DFT results

When an In substitutional on Hf complexed with a N substitutional on O in m-HfO2 (charge -1, spin 1/2, on the O site with 3 Hf at a mean 2.08 Å, about C1 symmetry, nucleus: Hf with 6 O at 2.04 to 2.23 Å and 1 N at 2.10 Å, 2.1 Å from the atom with the most spin) is calculated with r2SCAN on HSE06 geometries (remark: this charge is never the stable one; the isotropic part lacks core polarization), the isotropic hyperfine coupling constant of ¹⁷⁷Hf is -29.3 MHz and the ¹⁷⁷Hf anisotropic hyperfine parameter b (A∥ = a + 2b) is 0.97 MHz.